Calculated properties

We ran LAK on r2SCAN geometries on an O atom (bonded to 2 Ga and 1 Zn at 1.85 to 1.95 Å) (the lower in coupling of 2 such) in InGaZnO<sub>4</sub> in the amorphous state (defect-free, quenched sample 8) (remark: such values missed their lab check; a learned potential made the glass) and found that its NQCC C_Q for ¹⁷O is 3.59 MHz.